Relaxed structures from a DFT study of the reaction O-Sn(iPr)(NMe2)2* + H2O → O-Sn(iPr)(NMe2)(OH)* + HNMe2 (co-reactant's ligand exchange; following O-H* + Sn(iPr)(NMe2)3 → O-Sn(iPr)(NMe2)2* + HNMe2; the grafted Sn is bonded to one O and one OH of the surface) on hydroxylated wurtzite ZnO(0001), with 5.6 bridging OH per nm²

They can include metastable forms and reference structures, such as a clean host or a free molecule. Learned potentials proposed many of the starting structures, and made any amorphous part.

A slab (C5H25NO55SnZn48), relaxed in r2SCAN+rVV10 with the first 54 atoms held:
135
Lattice="11.174 0 0 -5.587 9.677 0 0 0 30" pbc="T T F"
H 0.863 1.576 6
H 6.45 1.576 6
H 0.863 4.802 6
H 6.45 4.802 6
H 0.863 8.027 6
H 6.45 8.027 6
O 0.86 1.577 6.964
O 6.447 1.577 6.964
O 3.672 3.197 6.997
O 9.259 3.197 6.997
O 0.86 4.803 6.964
O 6.447 4.803 6.964
O -1.915 6.423 6.997
O 3.672 6.423 6.997
O 0.86 8.028 6.964
O 6.447 8.029 6.964
O -1.915 9.648 6.997
O 3.672 9.648 6.997
Zn 4.475 1.585 7.592
Zn 10.062 1.585 7.592
Zn 1.898 3.19 7.626
Zn 7.486 3.19 7.626
Zn -1.112 4.81 7.592
Zn 4.475 4.81 7.592
Zn -3.688 6.416 7.626
Zn 1.898 6.416 7.626
Zn -1.112 8.036 7.592
Zn 4.475 8.036 7.592
Zn -3.688 9.642 7.626
Zn 1.898 9.642 7.626
O 4.606 1.587 9.586
O 10.193 1.587 9.586
O 1.752 3.179 9.559
O 7.339 3.179 9.559
O -0.981 4.812 9.586
O 4.606 4.812 9.586
O 1.752 6.405 9.559
O 7.339 6.405 9.559
O -0.981 8.038 9.586
O 4.606 8.038 9.586
O -3.836 9.63 9.559
O 1.752 9.63 9.559
Zn 3.638 3.2 10.166
Zn 9.225 3.2 10.166
Zn -1.949 6.425 10.166
Zn 3.638 6.425 10.166
Zn -1.949 9.651 10.166
Zn 3.638 9.651 10.166
Zn 0.864 1.565 10.272
Zn 6.451 1.565 10.272
Zn 0.864 4.791 10.272
Zn 6.451 4.79 10.272
Zn 0.864 8.016 10.272
Zn 6.451 8.016 10.272
O 3.588 3.161 12.121
O 9.174 3.224 12.113
O -1.976 6.463 12.111
O -1.98 9.605 12.125
O 0.848 1.602 12.208
O 6.513 1.578 12.239
O 0.935 4.799 12.23
O 6.434 4.78 12.211
O 3.596 6.439 12.173
O 6.398 8.022 12.205
O 3.602 9.62 12.17
O 0.897 8.021 12.269
Zn 4.581 1.558 12.637
Zn -1.002 4.832 12.62
Zn 10.112 1.598 12.695
Zn 4.523 4.791 12.701
Zn 7.363 6.416 12.811
Zn -1.004 8.025 12.804
Zn -3.834 9.636 12.802
Zn 1.796 3.165 12.947
Zn 7.39 3.219 12.937
Zn 4.542 8.027 12.865
Zn 1.795 6.407 13.007
Zn 1.799 9.636 12.987
O -0.98 4.917 14.516
O 4.6 1.474 14.555
O 10.055 1.699 14.615
O 4.468 4.685 14.624
O 7.334 6.411 14.75
O -3.89 9.646 14.748
O -1 8.042 14.767
O 4.565 8.03 14.86
O 7.393 0.021 15.036
O 1.808 3.075 14.966
O 7.405 3.309 14.962
O 1.801 6.357 15.063
Zn -2.013 9.655 15.212
Zn -1.965 6.374 15.327
Zn 9.353 0.06 15.447
Zn 6.353 1.695 15.407
Zn 3.739 3.047 15.377
Zn -1.823 3.354 15.374
Zn 6.284 4.893 15.431
Zn 0.679 1.509 15.455
Zn 0.729 4.689 15.473
Zn 3.764 6.322 15.478
Zn 6.467 8.004 15.509
Zn 0.783 8.026 15.626
O 5.08 2.534 16.841
O -0.461 3.721 16.832
O 10.799 0.466 16.866
O 5.167 5.781 16.858
O 3.633 0.195 17.197
O -1.728 6.206 17.211
H -0.878 4.47 17.303
H 4.256 0.923 17.394
H 5.332 3.245 17.443
H 5.625 6.426 17.414
O -3.919 8.04 17.368
H -0.641 1.122 17.521
N 0.456 8.13 17.655
H -4.313 8.88 17.651
H 6.225 0.565 17.796
H 0.615 6.047 17.948
H 2.17 9.363 17.913
H 2.168 6.917 18.04
Sn -1.813 7.969 18.015
C 1.104 9.336 18.186
C 1.097 6.964 18.285
H 1.055 9.377 19.281
H 1.023 7.009 19.381
C -2.207 8.079 20.144
H -2.954 6.028 20.163
H -3.213 8.511 20.157
H 4.385 0.312 20.498
H -1.278 6.185 20.676
C -2.259 6.665 20.713
C -1.261 8.984 20.921
H -0.25 8.571 20.951
H -2.574 6.687 21.762
H -1.596 9.081 21.959

A slab (C5H25NO55SnZn48), relaxed in r2SCAN+rVV10 with the first 54 atoms held:
135
Lattice="11.174 0 0 -5.587 9.677 0 0 0 30" pbc="T T F"
H 0.863 1.576 6
H 6.45 1.576 6
H 0.863 4.802 6
H 6.45 4.802 6
H 0.863 8.027 6
H 6.45 8.027 6
O 0.86 1.577 6.964
O 6.447 1.577 6.964
O 3.672 3.197 6.997
O 9.259 3.197 6.997
O 0.86 4.803 6.964
O 6.447 4.803 6.964
O -1.915 6.423 6.997
O 3.672 6.423 6.997
O 0.86 8.028 6.964
O 6.447 8.029 6.964
O -1.915 9.648 6.997
O 3.672 9.648 6.997
Zn 4.475 1.585 7.592
Zn 10.062 1.585 7.592
Zn 1.898 3.19 7.626
Zn 7.486 3.19 7.626
Zn -1.112 4.81 7.592
Zn 4.475 4.81 7.592
Zn -3.688 6.416 7.626
Zn 1.898 6.416 7.626
Zn -1.112 8.036 7.592
Zn 4.475 8.036 7.592
Zn -3.688 9.642 7.626
Zn 1.898 9.642 7.626
O 4.606 1.587 9.586
O 10.193 1.587 9.586
O 1.752 3.179 9.559
O 7.339 3.179 9.559
O -0.981 4.812 9.586
O 4.606 4.812 9.586
O 1.752 6.405 9.559
O 7.339 6.405 9.559
O -0.981 8.038 9.586
O 4.606 8.038 9.586
O -3.836 9.63 9.559
O 1.752 9.63 9.559
Zn 3.638 3.2 10.166
Zn 9.225 3.2 10.166
Zn -1.949 6.425 10.166
Zn 3.638 6.425 10.166
Zn -1.949 9.651 10.166
Zn 3.638 9.651 10.166
Zn 0.864 1.565 10.272
Zn 6.451 1.565 10.272
Zn 0.864 4.791 10.272
Zn 6.451 4.79 10.272
Zn 0.864 8.016 10.272
Zn 6.451 8.016 10.272
O 3.588 3.162 12.12
O 9.174 3.223 12.113
O -1.977 6.462 12.11
O -1.98 9.605 12.125
O 0.848 1.603 12.207
O 6.515 1.577 12.238
O 0.935 4.8 12.23
O 6.434 4.779 12.211
O 3.596 6.439 12.174
O 6.395 8.021 12.204
O 3.602 9.621 12.17
O 0.899 8.022 12.268
Zn 4.582 1.559 12.634
Zn -1.002 4.832 12.62
Zn 10.112 1.598 12.697
Zn 4.523 4.791 12.704
Zn 7.361 6.416 12.81
Zn -1.002 8.023 12.802
Zn -3.835 9.635 12.799
Zn 1.796 3.166 12.947
Zn 7.39 3.219 12.939
Zn 4.541 8.027 12.868
Zn 1.796 6.407 13.01
Zn 1.8 9.638 12.989
O -0.978 4.915 14.516
O 4.602 1.476 14.551
O 10.056 1.7 14.616
O 4.469 4.684 14.627
O 7.331 6.413 14.747
O -3.893 9.641 14.745
O -0.996 8.036 14.764
O 4.562 8.032 14.863
O 7.395 0.025 15.042
O 1.808 3.075 14.966
O 7.404 3.309 14.964
O 1.802 6.358 15.063
Zn -2.011 9.651 15.194
Zn -1.965 6.372 15.323
Zn 6.352 1.696 15.412
Zn 3.739 3.046 15.378
Zn -1.824 3.354 15.376
Zn 6.286 4.895 15.436
Zn 9.355 0.062 15.453
Zn 0.683 1.507 15.454
Zn 0.73 4.689 15.474
Zn 3.763 6.322 15.481
Zn 6.464 8.001 15.51
Zn 0.787 8.031 15.632
O 5.077 2.526 16.843
O -0.465 3.727 16.833
O 10.801 0.476 16.873
O 5.167 5.784 16.859
O 3.616 0.187 17.173
O -1.787 6.193 17.212
H -0.89 4.472 17.303
H 4.236 0.913 17.382
H 5.33 3.232 17.45
H 5.625 6.427 17.417
O -3.951 8.051 17.385
H -0.641 1.142 17.517
N 0.423 8.108 17.648
H -4.345 8.899 17.648
H 6.189 0.541 17.822
H 0.598 6.019 17.894
Sn -1.845 7.962 18.004
H 2.129 6.91 18.097
H 2.108 9.328 18.1
C 1.046 6.934 18.281
C 1.019 9.305 18.253
H 0.849 9.335 19.339
H 0.907 6.945 19.372
H 1.982 0.072 19.992
H 3.623 0.693 20.132
C -2.1 8.186 20.141
H -4.008 7.152 20.186
H -2.627 6.084 20.422
C -2.635 9.576 20.465
C -3.019 7.078 20.645
H -1.104 8.065 20.578
H 2.811 0.009 21.546
H -3.15 7.155 21.73

A slab (C5H25NO55SnZn48), relaxed in r2SCAN+rVV10 with the first 54 atoms held:
135
Lattice="11.174 0 0 -5.587 9.677 0 0 0 30" pbc="T T F"
H 0.863 1.576 6
H 6.45 1.576 6
H 0.863 4.802 6
H 6.45 4.802 6
H 0.863 8.027 6
H 6.45 8.027 6
O 0.86 1.577 6.964
O 6.447 1.577 6.964
O 3.672 3.197 6.997
O 9.259 3.197 6.997
O 0.86 4.803 6.964
O 6.447 4.803 6.964
O -1.915 6.423 6.997
O 3.672 6.423 6.997
O 0.86 8.028 6.964
O 6.447 8.029 6.964
O -1.915 9.648 6.997
O 3.672 9.648 6.997
Zn 4.475 1.585 7.592
Zn 10.062 1.585 7.592
Zn 1.898 3.19 7.626
Zn 7.486 3.19 7.626
Zn -1.112 4.81 7.592
Zn 4.475 4.81 7.592
Zn -3.688 6.416 7.626
Zn 1.898 6.416 7.626
Zn -1.112 8.036 7.592
Zn 4.475 8.036 7.592
Zn -3.688 9.642 7.626
Zn 1.898 9.642 7.626
O 4.606 1.587 9.586
O 10.193 1.587 9.586
O 1.752 3.179 9.559
O 7.339 3.179 9.559
O -0.981 4.812 9.586
O 4.606 4.812 9.586
O 1.752 6.405 9.559
O 7.339 6.405 9.559
O -0.981 8.038 9.586
O 4.606 8.038 9.586
O -3.836 9.63 9.559
O 1.752 9.63 9.559
Zn 3.638 3.2 10.166
Zn 9.225 3.2 10.166
Zn -1.949 6.425 10.166
Zn 3.638 6.425 10.166
Zn -1.949 9.651 10.166
Zn 3.638 9.651 10.166
Zn 0.864 1.565 10.272
Zn 6.451 1.565 10.272
Zn 0.864 4.791 10.272
Zn 6.451 4.79 10.272
Zn 0.864 8.016 10.272
Zn 6.451 8.016 10.272
O 3.593 3.16 12.142
O 9.185 3.198 12.114
O -1.985 6.445 12.131
O 3.584 6.398 12.133
O -2 9.62 12.137
O 3.577 9.64 12.13
O 0.878 1.597 12.219
O 6.454 1.592 12.247
O 0.901 4.791 12.222
O 6.472 4.833 12.22
O 0.904 8.019 12.235
O 6.446 8.021 12.218
Zn 4.537 1.547 12.733
Zn 10.142 1.577 12.675
Zn -1.016 4.82 12.658
Zn 4.557 4.785 12.679
Zn -1.001 8.033 12.747
Zn 4.539 8.02 12.692
Zn 7.384 3.226 12.89
Zn 7.385 6.439 12.95
Zn -3.833 9.643 12.901
Zn 1.774 9.643 12.947
Zn 1.785 3.191 12.981
Zn 1.781 6.394 12.964
O 10.092 1.571 14.598
O 4.558 4.728 14.61
O -1.044 4.813 14.567
O 4.478 7.998 14.624
O 4.526 1.457 14.695
O -0.929 8.058 14.684
O 7.421 3.292 14.895
O 7.411 6.474 14.941
O -3.889 9.647 14.871
O 7.351 0.041 14.963
O 1.816 3.176 14.98
O 1.812 6.344 14.976
Zn 3.722 3.129 15.345
Zn -1.845 3.213 15.284
Zn 3.729 6.343 15.307
Zn -2.004 9.542 15.307
Zn 3.7 9.639 15.313
Zn 6.346 1.71 15.368
Zn -1.853 6.419 15.356
Zn 6.302 4.853 15.541
Zn 0.663 1.576 15.552
Zn 0.623 4.81 15.629
Zn 0.819 7.966 15.607
Zn 6.244 8.041 15.564
O 5.345 3.076 16.678
O -0.294 3.167 16.671
O 5.312 6.35 16.677
O 5.265 9.615 16.694
O -0.522 6.285 16.804
O -1.937 8.964 17.256
H 7.969 0.358 17.553
H 5.278 2.981 17.633
H -0.447 3.251 17.615
H 5.214 6.291 17.631
H 3.193 7.745 17.637
H 5.15 9.615 17.648
N 1.154 8.32 17.656
H 6.228 0.683 17.752
H 2.033 6.412 17.823
H -2.095 9.645 17.924
C 7.045 0.019 18.046
C 2.243 7.447 18.105
H -1.991 4.589 18.247
H -3.72 6.523 18.218
Sn -0.776 7.605 18.318
H 7.168 0.119 19.129
H 2.387 7.496 19.194
C -1.808 4.814 19.301
C -3.474 6.693 19.271
H -0.786 4.503 19.534
H -3.67 7.747 19.485
C -2.029 6.293 19.566
O -0.759 9.118 19.739
H 8.682 4.205 19.905
H 7.005 6.092 19.872
H -1.209 8.834 20.538
H -1.785 6.532 20.606
